Computed values

Q: What does one-shot HSE06 on r²SCAN+rVV10 orbitals and geometries give for an m-ZrO2 (-111) slab in vacuum (P21/c, 6 cation layers) (no surface passivation, Ba incorporated mid-film on Zr sites, 1 per 44 Å² cell along with 1 oxygen vacancy) (remark: not checked against measurements)?
A: The E_sol per Ba (rocksalt BaO → monoclinic ZrO2) is 1.814 eV per Ba.